First-principles data

monoclinic hafnium oxide, Al<sub>Hf</sub>–Cu<sub>i</sub> pair, charge -1, spin 1/2, about C1 symmetry, nucleus: O with 1 Al at 1.89 Å, 1 Cu at 1.95 Å and 2 Hf at 2.12 to 2.16 Å, 1.95 Å from the atom with the most spin | HSE (remark: this charge is never the stable one; the sign means little, as η is near 1) | oxygen-17 quadrupole coupling constant (QCC): -1.87 MHz | asymmetry of the EFG tensor: 0.94
α-cristobalite SiO<sub>2</sub>(101) surface with 4.9 single silanol groups per nm², O atom (in C13H17O4Zr; bonded to C and Zr; accepting 2 H bonds from O) of the adsorbed product of the step O-Zr(MeCp)2(OMe)* + O3 → O-Zr(MeCp)(OMe)(MeCpO3)* (earlier: Zr(MeCp)2Me(OMe) binds at O-H and loses Me as CH4), adsorbate coverage of 0.61 per nm² | r2SCAN+rVV10 (remark: the product may have lower forms) | length of the O–C bond: 1.43 Å | length of the O–Zr bond: 2.00 Å | shortest H-bond length H···A (accepted from O): 1.80 Å | height relative to the topmost heavy atom of the surface before adsorption: 1.6 Å
beta-Si3N4 [P63/m], Nb on Si's site | HSE (remark: the carriers may be the host's own; a charge may not be stable; this method missed its lab check) | lower limit of the stable charge states: -4 e